DFT results

compound  space group  case  theory  5 nm particle formation energy from slabs optimized with a machine learning potential rather than DFT [eV per atom]
tetragonal NaNiVO4  P4_122, tetragonal  -  r²SCAN, with faces that a learned potential relaxed and DFT didn't  -2.029
ZrTiC2  R-3m  -  r²SCAN, with faces that a learned potential relaxed and DFT didn't  -0.709
hexagonal Na3AuGe5  P-62m, hexagonal  face: (0 0 1)  r²SCAN+rVV10, with faces that a learned potential relaxed and DFT didn't  0.008
orthorhombic BaIrO3  Pnma, orthorhombic  -  r²SCAN, with faces that a learned potential relaxed and DFT didn't  -1.715